Task: estimate the LDA result for ZnPd4Ba2As3 (P-4m2).
Answer: density of states within about 0.4 eV of the Fermi level 0.499 states/eV per atom

Q: What does rev-vdW-DF2 give for Si(Te) (3-fold site) in rhombohedral Sb2Te3 (R-3m) (doped with 8.33% silicon)?
A: The theoretical gap between filled and empty levels is 0.000 eV.

Q: What does r2SCAN+D3(BJ) give for V(N)^{0} (next to 1 In, 4 Sc and 1 Y) in InSc2YN4 (C2/m) (32-atom host supercell, chemical potentials taken from the elemental phases)?
A: The defect formation energy is 3.50 eV.

Q: What does optB86b-vdW give for BaSrIrAl (Cm)?
A: The density of states within about 0.4 eV of the Fermi level is 0.829 states/eV per atom.

Q: What does rVV10 give for a 2D slab of PVS4 (C2/m) (2 layers thick)?
A: The mean distance to the nearest neighbour is 2.136 Å, the height between the outermost atoms is 10.06 Å and the mean spacing of the layers is 6.291 Å.

Q: What does PBEsol give for Cd(W) in WB (C2/c) (1 in every 14 substituted)?
A: The substitution energy is 3.55 eV.

Q: What does PBEsol give for CrTi2MoN4 (P3m1)?
A: The energy of formation is -1.11 eV/atom.

Task: estimate the HSE06 result for Au(Pd)^{0} in AuPd3Ca2 (R-3m) (cell size N_atoms = 24).
Answer: density of states within about 0.4 eV of the Fermi level 0.300 states/eV per atom

Q: What does HISS give for a (0 0 1)-oriented In2AuPd8 surface (Immm) (18.0 Å slab)?
A: The density of states within about 0.2 eV of the Fermi level is 0.268 states/eV per atom.

Task: estimate the r2SCAN+SOC result for Cu2MgSrSi2 (P-3m1).
Answer: density of states within about 0.4 eV of the Fermi level 0.384 states/eV per atom

Q: What does PBEsol give for Ba2CN2BrI (Cm)?
A: The lattice constant a is 10.39 Å, the lattice constant b is 4.651 Å and the lattice constant c is 8.065 Å.

Q: What does HSE06 give for a (1 0 0)-oriented AuRh2Y2 surface (P4/mbm) (10.7 Å slab)?
A: The work function is 3.06 eV.

Task: estimate the r²SCAN result for Sr(Rb) (next to 3 Bi and 6 K) in Rb2K4SbBi (P-6m2) (doped with 12.5% strontium) (remark: doubtful: the moment doesn't fit the electron count, so bands are partly filled on this k-mesh).
Answer: theoretical gap between filled and empty levels 0.000 eV

Task: estimate the PBEsol result for Cu2Ca4S5O (C2/m) (remark: doubtful: the cell and its end members may not have kept one structure).
Answer: energy of mixing from Ca2CuO3 and Ca2CuS3 in the Immm structure 20.11 meV/atom

Q: What does PBEsol give for La2SrS2F4 (I4/mmm)?
A: The elastic constant C13 is 65.73 GPa, the elastic constant C33 is 141.2 GPa, the elastic constant C44 is 47.42 GPa, the Poisson's ratio (Hill average) is 0.284, the longitudinal speed of sound in a polycrystal is 5.406 km/s and the transverse speed of sound in a polycrystal is 2.970 km/s.

Q: What does GLLB-SC give for H4NI phase III (remark: doubtful)?
A: The hole mass (harmonic mean over directions) is 1.790 m_e.

Task: estimate the HSE03 result for NbTi4C3N2 (R-3m).
Answer: density of states within about 0.4 eV of the Fermi level 0.251 states/eV per atom

Task: estimate the HISS result for SnNiSb (R-3m).
Answer: density of states within about 0.4 eV of the Fermi level 0.359 states/eV per atom

Task: estimate the r²SCAN result for the (100) surface of CaMnAsH (P4/nmm) (7.6 Å film) (remark: doubtful).
Answer: work function 3.30 eV

Task: estimate the LDA result for ScIn2S4 (C2/m).
Answer: theoretical band gap 0.00 eV

Q: What does PBEsol give for Mo(Bi) (6-fold site) in triclinic NbBiO4 (1 in every 4 substituted)?
A: The net spin moment of the cell is 3 μB and the largest spin moment on one atom is 1.554 μB.

Task: estimate the LDA result for InZr4Ge (P4/mcc).
Answer: density of states within about 0.4 eV of the Fermi level 0.954 states/eV per atom

Task: estimate the PBEsol result for PtAu3In2 (C2/m).
Answer: energy of formation -0.19 eV/atom

Task: estimate the r2SCAN+rVV10 result for As(Ge) in Ru2SrGe2 (I4/mmm) (1 in every 10 substituted).
Answer: density of states within about 0.4 eV of the Fermi level 0.470 states/eV per atom

Task: estimate the HISS result for In2AuNi (P-3m1).
Answer: theoretical band gap 0.00 eV

Task: estimate the r²SCAN result for a neutral Pt-on-Mg antisite in Mg2PtPd3 (Cmmm) (36-atom cell).
Answer: mean outward shift of the defect site's first shell of neighbours -0.016 Å and largest shift of a host atom 0.089 Å

Task: estimate the r²SCAN result for LaPo (Fm-3m).
Answer: lattice constant a 6.647 Å

Task: estimate the r²SCAN result for Ge(As) (6-fold site) in SrAs3 (C2/m) (doped with 2.08% germanium).
Answer: density of states within about 0.4 eV of the Fermi level 0.093 states/eV per atom

Task: estimate the PBEsol result for Pt12SiGe3 (P-42m).
Answer: energy of formation -0.38 eV/atom

Task: estimate the HSE06 result for AlPd2Zr2Sb (I-42d).
Answer: theoretical band gap 0.82 eV

Q: What does LDA+U give for a (0 0 1)-oriented CrLiGe2O6 surface (C2/c) (5.1 Å slab) (remark: doubtful: it includes the strain energy of another functional's geometry)?
A: The surface energy is 1.59 J/m2.

Q: What does optB88-vdW give for a (1 0 0)-oriented Ag3Hf surface (P4/nmm) (9.6 Å slab)?
A: The work function is 3.67 eV.